First-principles data

crystal; space group; method; elastic constant C33 [GPa]; elastic constant C44 [GPa]; largest spin moment on one atom [μB]
TiAgAu; I4mm; BEEF-vdW; 174.1; 63.44; 0.455